Calculated properties

formula & method & remark & dielectric constant (electronic part) & static dielectric constant \\
\hline
glassy P8Se92 (at.%) & r2SCAN+rVV10 & a learned potential made the glass & 7.19 & 9.51 \\
glassy Ge26Te39Se35 (at.%) & r2SCAN+rVV10 & a learned potential made the glass & 10.2 & 16.3 \\